r²SCAN + T-matrix and Boltzmann transport run on rutile GeO2 [P42/mnm], vacancy on Ge's site, charge -4, no free-carrier scattering, averaged over directions (remark: this method missed its lab check on dopants that give free carriers; the defect's scattering is probably a little low; the change in the bonds probably reaches beyond the atoms calculated; a lower structure may have been missed; this charge state may not be the stable one) finished: number density of defects degrading the 300 K lattice thermal conductivity by 10% = 1.6e+19 cm^-3, number density of defects degrading the 300 K lattice thermal conductivity by 50% = 2.3e+20 cm^-3
r²SCAN + T-matrix and Boltzmann transport run on 3C-silicon carbide [F-43m, #216], Mo at the C position, charge +2, Mo relaxed off the site, no free-carrier scattering (remark: this method missed its lab check on dopants that give free carriers; the defect's scattering is probably a little low; may not be converged in the phonon mesh) finished: number density of defects degrading the 300 K lattice thermal conductivity by 10% = 1.4e+18 cm^-3, number density of defects degrading the 300 K lattice thermal conductivity by 50% = 3.1e+19 cm^-3
PBEsol (partly with r²SCAN force constants) + T-matrix and Boltzmann transport run on bixbyite indium oxide, Mg at the In position, C2-symmetric In site, charge -1, no free-carrier scattering (remark: the same calculation in r2SCAN missed its lab check on dopants that give free carriers; the defect's scattering is probably a little low) finished: number density of defects degrading the 300 K lattice thermal conductivity by 10% = 2.3e+20 cm^-3
r²SCAN + T-matrix and Boltzmann transport run on cubic boron arsenide, interstitial Mg, charge +2, no free-carrier scattering (remark: this method missed its lab check on dopants that give free carriers) finished: number density of defects degrading the 300 K lattice thermal conductivity by 10% = 4.3e+17 cm^-3, number density of defects degrading the 300 K lattice thermal conductivity by 50% = 4.9e+18 cm^-3
PBEsol (partly with r²SCAN force constants) + T-matrix and Boltzmann transport run on gallium nitride, interstitial H, charge +1, no free-carrier scattering, averaged over directions (remark: the same calculation in r2SCAN missed its lab check on dopants that give free carriers; the defect's scattering is probably a little low; rough, as an atom is too loosely held to be harmonic) finished: number density of defects degrading the 300 K lattice thermal conductivity by 10% = 2.3e+18 cm^-3, number density of defects degrading the 300 K lattice thermal conductivity by 50% = 5.5e+19 cm^-3
HSE06 (partly with r²SCAN force constants) + T-matrix and Boltzmann transport run on indium arsenide, Ta at the In position, charge +2, no free-carrier scattering (remark: the same calculation in r2SCAN missed its lab check on dopants that give free carriers; the defect's scattering is probably a little low; the change in the bonds probably reaches beyond the atoms calculated; from a small supercell, whose images affect the defect strongly) finished: number density of defects degrading the 300 K lattice thermal conductivity by 10% = 7.7e+18 cm^-3, number density of defects degrading the 300 K lattice thermal conductivity by 50% = 1.1e+20 cm^-3
r²SCAN + T-matrix and Boltzmann transport run on monoclinic HfO2 [P21/c], Al on Hf's site, charge +1, no free-carrier scattering, averaged over directions (remark: this method missed its lab check on dopants that give free carriers; the defect's scattering is probably a little low; the host's anharmonic force constants fit less well than usual) finished: number density of defects degrading the 300 K lattice thermal conductivity by 10% = 2.1e+19 cm^-3, number density of defects degrading the 300 K lattice thermal conductivity by 50% = 3.3e+20 cm^-3
PBEsol (partly with r²SCAN force constants) + T-matrix and Boltzmann transport run on zinc-blende InP [F-43m], Si on In's site, charge +1, no free-carrier scattering (remark: the same calculation in r2SCAN missed its lab check on dopants that give free carriers; the defect's scattering is probably a little low) finished: number density of defects degrading the 300 K lattice thermal conductivity by 10% = 7.2e+18 cm^-3, number density of defects degrading the 300 K lattice thermal conductivity by 50% = 1.1e+20 cm^-3
PBEsol (partly with r²SCAN force constants) + T-matrix and Boltzmann transport run on indium gallium zinc oxide [R3m, #160], Be at the Ga position, ordered model, charge -1, no free-carrier scattering, averaged over directions (remark: the same calculation in r2SCAN missed its lab check on dopants that give free carriers; the defect's scattering is probably a little low; the real, disordered material conducts heat much less well) finished: number density of defects degrading the 300 K lattice thermal conductivity by 10% = 5.9e+19 cm^-3
HSE06 (partly with r²SCAN force constants) + T-matrix and Boltzmann transport run on MgO [Fm-3m], Au on Mg's site, charge +1, 2 unpaired electrons, no free-carrier scattering (remark: the same calculation in r2SCAN missed its lab check on dopants that give free carriers; the defect's scattering is probably a little low; leaves out scattering by the defect's spin or reorientation) finished: number density of defects degrading the 300 K lattice thermal conductivity by 10% = 1.7e+19 cm^-3, number density of defects degrading the 300 K lattice thermal conductivity by 50% = 2.7e+20 cm^-3
PBEsol (partly with r²SCAN force constants) + T-matrix and Boltzmann transport run on beta-gallium oxide, As at the Ga position, octahedral Ga site, neutral, averaged over directions (remark: the same calculation in r2SCAN missed its lab check) finished: number density of defects degrading the 300 K lattice thermal conductivity by 10% = 1.1e+20 cm^-3
PBEsol (partly with r²SCAN force constants) + T-matrix and Boltzmann transport run on gallium phosphide, Sb at the P position, neutral (remark: the same calculation in r2SCAN missed its lab check) finished: number density of defects degrading the 300 K lattice thermal conductivity by 10% = 1.7e+18 cm^-3, number density of defects degrading the 300 K lattice thermal conductivity by 50% = 4.7e+19 cm^-3